Simulation summary

Crystal	Symmetry	Case	Method	Remark	Result
the gas-phase reaction Si(nPr)F3 → SiHF3 + propene	-	-	r²SCAN-D4//PBE0-D3(BJ)	not checked against measurements	reaction enthalpy ΔHr at T = 298 K 137.6 kJ mol⁻¹
initially bare Ru(0001), after adsorbing 7.9 O per nm²	-	0.76 nm² cell	r²SCAN+rVV10	from a provisional projection	mean O-Ru ICOHP (added O bonded to 3 Ru, in an hcp hollow) -3.54 eV; mean O-Ru bond order ICOBI (added O bonded to 3 Ru, in an hcp hollow) 0.48
InGaZnO4 (amorphous, low density, 4.75 g/cm³)	-	O atom (bonded to 1 In, 1 Ga and 1 Zn; 2.41 Å from the defect) at an O vacancy (charge +2; the missing O was bonded to 1 In and 2 Ga; nearest metals Ga at 1.9 Å, Ga at 2.0 Å, In at 2.4 Å, Ga at 3.3 Å and Ga at 3.5 Å)	HSE06 on r²SCAN geometries	such values missed their lab check; a learned potential made the glass	electric quadrupole coupling constant C_Q of the O-17 nucleus 4.37 MHz
the gas-phase silylation Cu(P(CH3)3)Cp + SiH4 → Cu(P(CH3)3)(SiH3) + CpH	-	-	ωB97M-V//ωB97X-D3(BJ)	not checked against measurements	enthalpy change of the reaction at 298 K 82.0 kJ mol⁻¹; Gibbs free energy of reaction at 100 °C and 1 bar 71.2 kJ mol⁻¹; Gibbs free energy of reaction at 200 °C and 1 bar 68.3 kJ mol⁻¹; Gibbs free energy of reaction at 300 °C and 1 bar 65.5 kJ mol⁻¹; Gibbs free energy of reaction at 400 °C and 1 bar 62.8 kJ mol⁻¹
Mo(110), with half a layer of O in threefold hollows (2×1)	-	surface Mo atom (bonded to O and 10 Mo, and to Cl of the adsorbate; 1.1 Å below the adsorbate-free surface's top heavy atom; one of 2 alike) beside reacted BCl3 (split into BCl2 (on Mo and O) and Cl (on Mo)), coverage 0.89 per nm²	r²SCAN on r²SCAN+rVV10 geometries	other products may be lower	ground-state partial charge on Mo from Bader analysis 0.49 e; Mo Bader charge (core-hole state, incl. hole charge) 0.05 e; range (max − min) of Mo 3d5/2 shifts over like atoms in the initial-state approximation 0.12 eV
LaCl3 (bulk)	P63/m	etch reaction LaCl3(s) + Hacac(g) → LaCl2(acac)(g) + HCl(g)	ωB97M-V//r²SCAN+rVV10	only r2SCAN+rVV10 has a lab check's verdict	ΔE_overall per atom removed 3.06 eV
clean TiN(100) surface	-	(2,4-dimethylpentadienyl)(ethylcyclopentadienyl)ruthenium adsorbed on a full inhibitor layer of bis(dimethylamino)dimethylsilane (bound by SiMe2(NMe2)2 → SiC4H12N* + C2H6N*; 1.1 per nm²), 1.78 nm² periodic slab, gas held at 10 Pa	transition-state theory on rev-vdW-DF2//r²SCAN+rVV10	not checked against measurements; its electronic state is in doubt; with estimated vibrations	log10 θ_mol,eq (fractional, non-reactive) at 250 °C -10.0
rhombohedral LaAlO3	R-3c	vacancy of O next to a vacancy of O, in its lowest form at each charge	DFT (r2SCAN)	rough, as the host's stress is far from linear; a doubtful electronic state; not checked against measurements	ΔV_rel (q = +2, EF = EV) -0.2 Å³; relaxation volume in charge state +2 with the Fermi level at the conduction band minimum -2.1 Å³; dΔE_f/dε for (001) in-plane biaxial strain (positive in tension), q = +2, εF = 0 at the VBM 34 meV/%; dE_f/dε for uniaxial stress ∥ [100] (ε > 0 in tension, q = +2, EF = E_VBM, min. over orientations) -24 meV/%; maximum strain derivative of the defect formation energy over orientations, uniaxial tension along [100], charge state +2, Fermi level at the VBM 45 meV/%
GaAs	F-43m	ordered alloy with Sc on 1 of 8 Ga sites, neutral Ga7ScAs8 cell of symmetry F-43m, in tension along [111], other stresses relaxed	DFT (r2SCAN)	-	strain energy at 14.1% tensile strain 130.1 meV atom⁻¹; strain energy at 15% tensile strain 143.8 meV atom⁻¹; strain energy at 15.6% tensile strain 152.9 meV atom⁻¹; strain energy at 16.2% tensile strain 162.0 meV atom⁻¹; strain energy at 17.5% tensile strain 178.8 meV atom⁻¹
amorphous Al2O3 with 7.2 OH per nm²	-	C atom (bonded to 3 H and C; 0.8 Å above the adsorbate-free surface's top heavy atom) of intact adsorbed acetylacetone (enol), coverage 0.90 per nm²	PBEsol ΔSCF on r²SCAN+rVV10 geometries	not checked against measurements; one small patch, and a learned potential made the glass; the surface is metastable, as it has a lower form	C 1s core-level shift (CLS) referenced to the C atom bonded to 3 H and one C, 1.50 Å from the adjacent heavy atom, in an isolated acetylacetone molecule 0.01 eV
polar o-ZrO2 with 18.8% of the cations replaced by Sn	-	fully relaxed (zero stress), one Zr26Sn6O64 SQS realization, single ferroelectric domain, Voigt axes 1 ∥ long lattice vector and 3 ∥ P counted from fluorite	DFT-LDA	not checked against measurements	e33 -2.64 C m⁻²; e31 -2.91 C m⁻²; e32 -2.22 C m⁻²; e15 -0.40 C m⁻²; e24 0.45 C m⁻²
gas-phase reaction CH3CHNC(CH3)NC(CH2)CH3 → CH3CHNC(CH3)NH + CH2CCH2	-	-	PBE0-D3(BJ)	not checked against measurements	reaction enthalpy ΔrH at T = 298 K 149.2 kJ mol⁻¹; entropy of reaction at 298 K and 1 bar 166 J/(mol K)
gaseous Ga(OMe)2⁺	-	singlet, cation of: dimethoxogallium	ωB97X-D3(BJ)	-	Hirshfeld charge on Ga 1.03 e; Hirshfeld charge per OMe ligand -0.02 e
the reaction MoOCl4* + SiH3* → MoOCl3* + SiH3Cl* on Si-terminated Mo5Si3(110)	-	-	r²SCAN+rVV10//rev-vdW-DF2	this method puts whole depositions too far uphill; a bond is so stretched that an adsorbate may be little more than its pieces	surface reaction energy ΔE, each adsorbate in its own cell -0.37 eV
O at the coincidence interface of Ir(111) with bcc Ta(110)	-	most stable interstitial site, one solute atom per 0.77 nm², matched at 6:5 surface cells, rotated by 19.5°, Ta strained by 0.8% and -1.3%	DFT (r2SCAN)	not checked against measurements; an idealized interface, with no sites tried inside the Ta	energy of the segregated solute minus that of the solute on a substitutional site in bulk Ir -5.54 eV
cleavage of the Y–O bond by aqueous HF2⁻ in the Y(OH)2(H2O)-OY(OH)2(H2O) cluster model of Y2O3	-	3 additional explicit H₂O, etchant at 1 mol L⁻¹, path starting with binding of the new group at the metal center	r²SCAN-D4/SMD//B3LYP-D4	this method missed its lab check; includes the metal's uptake of water; the metal may hold too few waters; forms with a further bridge, which can be much lower, were left out	Gibbs free energy of the reactant complex relative to the separated reactants at 25 °C -70.0 kJ mol⁻¹; ΔG of TS1 for Y-F bond formation at 25 °C with respect to the separate reactants -55.0 kJ mol⁻¹; relative free energy ΔG of IM1 at 25 °C (bond still intact, new ligand other than water at the metal centre, separated reactants taken as zero) -111.3 kJ mol⁻¹; G(TS2) − ΣG(isolated reactants) for the Y–F bond-forming step at 25 °C -74.7 kJ mol⁻¹; ΔG(separated reactants → Int2) at 25 °C, with the bond still intact and a new ligand other than water on the metal -132.4 kJ mol⁻¹; relative Gibbs energy of TS3 (Y-O scission, 25 °C, separated reactants = 0) -93.5 kJ mol⁻¹
substitutional Sn on an Ga site with added H near the amorphous Al2O3/amorphous InGa3Zn2O8 interface	-	0.7 Å deep in a-InGa3Zn2O8, measured from interface 1	DFT (r2SCAN)	one site in one model; not checked against measurements	Eb(H) referenced to H interstitial 5.5 Å inside a-InGa3Zn2O8, bound > 0, EF = EC of a-InGa3Zn2O8 -0.10 eV
Ta/1T-PtSe2 monolayer with one upper-face Se monovacancy (one Ta atom, no substrate)	-	-	HSE06+rVV10 on r²SCAN+rVV10 geometries	not checked against measurements; may not be converged; assumes that the spin changes freely; a lower state that displaces an atom of the sheet isn't counted; a site away from the opening is lower	permeation barrier across the sheet, referenced to the lowest-energy site 3.84 eV
two-atom system of uncharged As and Sn in free space	-	lowest electronic state obtained, classical binary collision, repulsive part of the potential only, energy in the centre-of-mass frame	scalar-relativistic MP2	not checked against measurements	diffusion cross section at 100 eV 4.62 Å²; diffusion cross section at 300 eV 2.98 Å²
SBr2⁺ formation from gas-phase SOBr2 (e⁻ + SOBr2 → SBr2⁺ + O + 2e⁻)	-	-	r²SCAN-D4//ωB97X-D3(BJ)	not checked against measurements	Eth (thermochemical, 0 K) 13.44 eV
gas-phase reaction SiI3OH → SiI2O + HI	-	-	r²SCAN-D4//PBE0-D3(BJ)	the same calculation in ωB97M-V missed its lab check on main-group barriers; the saddle lies below the separated products	ΔH‡_298 (single step) 212.9 kJ mol⁻¹
an isolated pair of neutral Cl and Zr atoms	-	lowest electronic state found, relative to the separate atoms	scalar-relativistic r²SCAN	not checked against measurements	pair interaction energy at an interatomic distance of 0.6 Å 727.8 eV; pair interaction energy at an interatomic distance of 0.7 Å 454.0 eV; pair interaction energy at an interatomic distance of 0.8 Å 293.2 eV
polar orthorhombic HfO2 (space group 29) with cation-site Ca at 3.12% and compensating O vacancies on 1.56% of the O sublattice	-	unstressed, disorder represented by a single Hf31CaO63 quasirandom cell	DFT-LDA	not checked against measurements	average high-frequency dielectric constant ε∞ 5.09
gas-phase dissociative electron attachment e⁻ + ZnEtBr → ZnEt⁻ + Br	-	-	CCSD(T)//ωB97X-D3(BJ)	not checked against measurements	Eth (thermochemical, 0 K) 3.31 eV